Computed values

1. CH3C(CH)CH2/IrAl(110) with mixed Al/Ir termination: rev-vdW-DF2 shortest bond from adsorbate C to surface Ir 2.09 Å, shortest bond from adsorbate C to surface Al 2.29 Å, longest C-C bond length within the adsorbate 1.50 Å
2. CH(ad) on Ir(111) precovered with the same species at an areal density of 5.8 nm⁻², lateral cell area: 1.03 nm²: rev-vdW-DF2 shortest bond from adsorbate C to surface Ir 2.01 Å, C-H bond length within the adsorbate 1.10 Å